RPBE//rev-vdW-DF2 gives the step Si3H8* → SiH3SiHSiH3* + H* on EtCp-precovered CoSi(100) (Co/Si termination, 1.9 EtCp nm⁻²) (simulation cell of 1.56 nm² in the surface plane) (remark: not checked against measurements; it may split as it lands) a reaction energy relative to isolated adsorbed species, without coadsorbate interactions of -0.29 eV. r2SCAN molecular dynamics predicts that the recoil ejection of WF from the surface of clean W(110) surface after addition of 1.2 F/nm² (WF kicked as a unit along the outward surface normal, shared ligands included, bound by 10 W-W and 1 F-W bonds, W 1.62 Å below the topmost atom, 0.85 nm² supercell, T = 0 K, one 11.43 eV recoil trajectory) has a net potential-energy increase ΔEp after 16.26 fs of 1.11 eV, a net potential-energy increase ΔEp after 33.6 fs of 2.46 eV, a net potential-energy increase ΔEp after 51.79 fs of 3.78 eV, a net potential-energy increase ΔEp after 72.48 fs of 5.51 eV, a net potential-energy increase ΔEp after 98.46 fs of 6.99 eV and a net potential-energy increase ΔEp after 131.09 fs of 8.84 eV. r2SCAN-D4//ωB97X-D3(BJ) gives Mo(OH)3Cl2 + H2O → Mo(OH)4Cl + HCl (gas-phase protonolysis) (remark: the same calculation in ωB97M-V missed its lab check on transition metals' reaction enthalpies) a ΔH_rxn at 298 K of 13.1 kJ/mol. PBEsol on HSE06 geometries gives C on O's site next to Y on Hf's site in HfO2 [Pca21] (charge 0, spin 1/2, on the O site with 4 Hf at a mean 2.18 Å, about C1 symmetry, nucleus: Hf with 6 O at 2.03 to 2.23 Å and 1 C at 2.21 Å, 2.21 Å from the atom with the most spin) (remark: the electron may be partly the host's own; the isotropic part lacks core polarization) an isotropic hyperfine coupling constant of ¹⁷⁷Hf of -8.56 MHz and an axial part (A∥ − A_iso)/2 of the ¹⁷⁷Hf hyperfine tensor of 0.60 MHz. PBEsol on HSE06 geometries predicts that a mercury dopant on an indium site in c-In2O3 (charge 0, spin 1/2, on the In site with 6 O at a mean 2.19 Å, about C2 symmetry, nucleus: In with 6 O at 2.13 to 2.23 Å, 2.21 Å from the atom with the most spin, mean of 2 alike) has a CQ(¹¹⁵In) of 113 MHz and a Voronoi atomic spin population ρ of 0.000 electrons. r2SCAN on HSE06 geometries predicts that Mg on Zn's site next to W on In's site in InGaZnO4 [P2/m] (Ga and Zn ordered in rows, charge +1, spin 1, on the In site with 6 O at a mean 2.19 Å, about C1 symmetry, nucleus: Mg with 5 O at 1.96 to 2.21 Å, part of the defect, 3.57 Å from the atom with the most spin) (remark: sensitive to the k-mesh; the isotropic part lacks core polarization) has a ²⁵Mg Fermi contact term a_iso of -0.41 MHz and an anisotropic ²⁵Mg hyperfine coupling constant b (A∥ = a + 2b) of -0.11 MHz. optB86b-vdW on r2SCAN geometries gives interstitial Zn in W2C [P-31m] (remark: not checked against measurements) an E_sol(Zn) vs. bulk Zn of 4.02 eV. r2SCAN+rVV10 predicts that a vacant N site near the interface between a monolayer of MoS2 and its h-BN overlayer (1.8 Å into the h-BN from interface 1) (remark: one site in one model; shallow levels aren't counted; includes a wider rearrangement of the stack) has a lowest-energy charge state throughout the monolayer MoS2 gap of 1 e.